Calculated properties

Formula; Symmetry; Method; DOS near E_F (about ±0.4 eV) [states/eV per atom]
orthorhombic Sr3Pd3Ga2Sn; Amm2; mBEEF; 0.445